{"compound": "ZnInGaO4", "space_group": "R3m", "system": "Pt on Ga's site, ordered model, neutral, 1 unpaired electron, 1e20 defects/cm³", "method": "HSE06 (partly with r2SCAN force constants) + T-matrix and Boltzmann transport", "remark": "the same calculation in r2SCAN missed its lab check; leaves out scattering by the defect's spin or reorientation; the real, disordered material conducts heat much less well", "phonon thermal conductivity normal to the c-axis at 300 K [W m⁻¹ K⁻¹]": 18.4, "κ_L ∥ c at 300 K [W m⁻¹ K⁻¹]": 13.7}
{"compound": "first-formed intermediate in the aqueous reaction of H3PO4 with the InN model cluster InCl2(H2O)-NHIn(OH)2(H2O) that cleaves the indium–nitrogen bond", "system": "3 further explicit waters, etchant at 1 mol/L, a path on which the metal first binds the new group; at this point: with the bond whole and a new group other than water on the metal", "method": "B3LYP-D4/C-PCM", "length of the In–N bond to the leaving group [Å]": 2.208}